Computed values

* V_O near the a-HfO2/a-InGaZn4O7 interface, 2.7 Å from interface 1 in a-InGaZn4O7, coordinated by 1 Ga and 3 Zn: DFT-HSE06 (remark: one site in one model; a metastable level; the glass itself may hold the carrier; this method missed its lab check) Fermi level above the amorphous InGaZn4O7 VBM at which charge states +1 and 0 have equal formation energy 2.18 eV, (+1/0) charge transition level below the CBM of amorphous InGaZn4O7 0.30 eV, Fermi level above the amorphous HfO2 VBM at which charge states +1 and 0 have equal formation energy 1.88 eV, (+1/0) charge transition level below the CBM of amorphous HfO2 3.68 eV
* V_O + 2 H near the a-Al2O3/a-InGaZn4O7 interface, 0.1 Å into the a-Al2O3 from interface 1: DFT-HSE06 (remark: one site in one model; the passivant doesn't stay bonded at the defect; this method missed its lab check) Fermi level above the amorphous InGaZn4O7 VBM at which charge states +4 and +2 have equal formation energy 1.70 eV